{"compound": "cubic gallium(III) arsenide", "space_group": "No. 216", "system": "S substituting for As at the As core of an intrinsic (vacancy-type) Frank partial, b = 1/3⟨111⟩, line direction ⟨110⟩, stacking fault on (111), lowest-energy core structure found, one defect per 16.0 Å of dislocation line", "method": "HSE06 on r²SCAN geometries", "remark": "not checked against measurements", "thermodynamically stable defect charge state at the core, midgap Fermi level [e]": 1, "thermodynamically stable defect charge state in bulk, midgap Fermi level [e]": 1}